Q: What does LAK on r2SCAN geometries give for an O atom (bonded to 3 In at 2.09 to 2.17 Å) in low-density a-InGaZnO$_{4}$ model with ρ = 5.53 g·cm⁻³ (defect-free, melt-quenched sample 1) (remark: such values missed their lab check; a learned potential made the glass)?
A: The quadrupole coupling C_Q of ¹⁷O is 5.41 MHz.